Computed values

Formula, Space group, System, Functional, Remark, Result
uncovered W(110) vs. NH2/NH-terminated amorphous Si3N4 (4.3 and 4.3 per nm² respectively), -, "initial uptake of (cyclopentadienyl)trimethoxohafnium after the inhibitor bis(dimethylamino)dimethylsilane (100 Pa; a layer with a one-molecule gap in each cell wherever it stays), precursor partial pressure 10 Pa", transition-state theory on r2SCAN+rVV10 (no better than guessing on published processes), "this method missed its lab check on sticking probabilities; first steps on ideal surfaces, not a film's selectivity; one patch of a glass that a learned potential made; the slab has a lower form; this approach missed its lab check on selectivity; uptake on W(110) may be too high", log10 of the uptake rate ratio of W(110) to Si3N4 at 150 °C 3.4; log10 of the uptake rate ratio of W(110) to Si3N4 at 250 °C 3.9; log10 of the uptake rate ratio of W(110) to Si3N4 at 350 °C 4.6
the aqueous cleavage of the Si-Ge bond of Si(GeH3)(OH)2-GeH3 (a cluster model of SiGe) by OH⁻, -, "3 further explicit waters, etchant at 1 mol/L, associative path", LC-ωPBE-D3(BJ)/SMD//B3LYP-D4, this method missed its lab check, "Gibbs energy change ΔG for forming the prereaction complex from the separated reactants at 25 °C -4.2 kJ mol⁻¹; relative Gibbs energy of TS1 (Si-O formation, 25 °C, separated reactants taken as zero) 48.3 kJ mol⁻¹; relative Gibbs energy of intermediate 1 (adduct, 25 °C, separated reactants = 0) 14.7 kJ mol⁻¹; G(INT2) − G(separated reactants) at 25 °C (bond broken, new group on the center) -21.1 kJ mol⁻¹; ΔG‡ for H transfer via TS3 measured from the separated reactants at 25 °C -10.1 kJ mol⁻¹; ΔG(separated reactants → product complex) at 25 °C -99.1 kJ mol⁻¹"
2-atom Cu cluster on Ge(100)-(2×1):H with one H on each dimer atom, -, "lowest-lying isomer found, unreacted with the support", rev-vdW-DF2, the same calculation in r2SCAN+rVV10 missed its lab check; rests on an intact structure that is metastable against reacting with the surface, formation energy per atom with respect to bulk metal 1.48 eV; E_b = (E_slab + n E_atom − E_cluster/slab)/n 2.11 eV
one adsorbed Al atom at an A-type step (square microfacet) of Al(111) with an alternating Al–Ge step edge, -, -, PBEsol, "the same calculation in r2SCAN+rVV10 missed its lab check on barriers; the adatom is metastable, as it's lower once it enters or rearranges the surface; the added element's arrangement is assumed", "E_d on the upper terrace (hop mechanism) 0.045 eV; ledge diffusion barrier, hopping at the foot of the step 0.385 eV; activation energy for hopping down over the step edge, starting at the upper edge 0.393 eV; Ehrlich–Schwoebel barrier for hopping (step-descent saddle energy minus terrace saddle energy) 0.349 eV; step-descent barrier by exchange, from the upper step edge 0.135 eV; excess energy of the exchange-descent transition state over the terrace-diffusion transition state 0.090 eV"
HBr adsorbed on an amorphous SiO2 surface carrying 4.1 F per nm², -, "non-dissociative adsorption, θ = 0.69 nm⁻²", r2SCAN+rVV10, "one small patch, and a learned potential made the glass; the surface is metastable, as it has a lower form", surface preparation energy (distortion to the adsorption geometry) 0.01 eV; energy cost of distorting the adsorbate from its free geometry to its adsorbed geometry 0.00 eV; interaction energy of the deformed adsorbate and surface -0.31 eV; non-local dispersion part of the adsorption energy -0.17 eV; change in zero-point energy upon adsorption 0.03 eV; maximum adsorbate vibrational wavenumber (harmonic approximation) 2602 cm⁻¹
hydroxylated m-ZrO2(-111) slab carrying 4.5 bridging OH per nm², -, "reaction O-H* + HfCp2Cl2 → O-Hf(C5H5)Cl2* + CpH (HfCp2Cl2 = dichlorobis(cyclopentadienyl)hafnium), 1.33 nm² slab cell, gas phase at 10 Pa", transition-state theory on rev-vdW-DF2//r2SCAN+rVV10, this method missed its lab check on sticking probabilities; a higher saddle may lie on the way; a lower path may exist; includes a rearrangement of the surface; other bonds change too; with estimated vibrations, "Arrhenius activation energy for reaction from the adsorbed state (250 °C) 1.12 eV; lg(k/s⁻¹) for the reaction starting from the adsorbed state, 250 °C 1.5"
wz-GaN with a cation-site B concentration of 6.25%, -, "stress-free, one Ga45B3N48 SQS, homogeneous ferroelectric reversal along the path through the layered-hexagonal nonpolar reference", PBEsol, not checked against measurements, polarization switching barrier 437.8 meV per formula unit; energy difference between the reversed and initial states at fixed dopant positions 0.0 meV per formula unit
two-atom system of uncharged C and Pt in free space, -, "lowest-energy state found, with respect to the isolated atoms", scalar-relativistic ωB97M-V, "not checked against measurements; lacks spin-orbit coupling, which matters here", interaction energy at a separation of 0.8 Å 126.5 eV; interaction energy at a separation of 0.9 Å 69.89 eV; interaction energy at a separation of 1 Å 37.44 eV; interaction energy at a separation of 1.1 Å 18.43 eV; interaction energy at a separation of 1.2 Å 7.166 eV; interaction energy at a separation of 1.3 Å 0.571 eV
gas-phase reaction MoO(NEtMe)4 → MoO(NEtMe)3 + NEtMe, -, -, a collision-limit estimate on PBE0-D3(BJ), not checked against measurements, log10 of an upper bound on the high-pressure rate constant in s⁻¹ at 200 °C 6.8; log10 of an upper bound on the high-pressure rate constant in s⁻¹ at 300 °C 9.3; log10 of an upper bound on the high-pressure rate constant in s⁻¹ at 400 °C 11.1
"wurtzite AlN with Sc on 25% of the cation sites, with the dopants filling adjacent basal planes in turn", -, "stress-free, Al36Sc12N48 cell, uniform polarization reversal through the layered hexagonal structure", r2SCAN+rVV10, not checked against measurements, polarization switching barrier 149.9 meV per formula unit; energy difference between the reversed and initial states at fixed dopant positions -0.2 meV per formula unit
O_i in a-In-Ga-Zn-O (In:Ga:Zn = 3:2:1), -, "at a site where it rests at charge 0 as a peroxide ion, with O bonded to Ga at 1.91 Å, In at 2.16 Å, and O bonded to Zn at 1.98 Å, Ga at 2.01 Å", HSE06, "a learned potential made the glass; not checked against measurements, and a related check on crystals missed; a single hole may be bound too weakly; one site in one model", effective U of the defect -1.04 eV
monoclinic HfO2, P21/c, "Br on O's site, on the O site with 3 Hf neighbours at a mean 2.08 Å, net spin 0 μB at charge +3 and 1 μB at charge +2", HISS + one-dimensional multiphonon theory with HSE06 coupling, "it has rearranged away from the named sites; a lower electronic state was found; one charge is never the lowest (negative U); the host also self-traps holes; the repulsion is overstated; such values missed their lab check badly, and real capture can be far faster", "σ_p (direct multiphonon, 300 K, q = +2) 1.8e-21 cm²"
single Ga dopant replacing a host atom 1.8 Å under the Cu(100) surface, -, -, rev-vdW-DF2, -, vertical position of Ga above the clean surface's outermost atoms -1.71 Å; off-site displacement of Ga 0.04 Å; shortest d(Ga–Cu) 2.54 Å; partial charge on Ga from Bader analysis 0.30 e; maximum host-atom displacement 0.07 Å
α-alumina, R-3c, "point defect Br_O, overall spin moment 2 μB when the defect charge is +3, 1 μB when it is +2", r2SCAN, "one charge is never the lowest (negative U); the spin is unsure; one charge would lose its carrier to a band; such barriers missed their lab check, and real ones can be far lower", classical barrier for hole capture at charge state +2 (configuration-coordinate diagram) 0.26 eV
two-atom system of uncharged Se and Mo in free space, -, "lowest-energy state found, with respect to the isolated atoms", scalar-relativistic LDA, not checked against measurements, interaction energy at a separation of 2.2 Å -4.504 eV
2H-molybdenum disulfide, P6_3/mmc, point defect Ga_Mo, r2SCAN+rVV10 with HSE06 band edges, this method missed its lab check, upper limit of the stable charge-state range 0.00 e